Q: What does PBE0-D3(BJ)/SMD//B3LYP-D4 with 12 explicit outer waters give for the aqueous half-reaction [MoO(OH)2(H2O)3]⁺ + H⁺ + e⁻ ⇌ [Mo(OH)3(H2O)3]⁺ (remark: the method's mean absolute error on like measurements is 0.19 V)?
A: The standard reduction potential vs SHE is -0.07 V.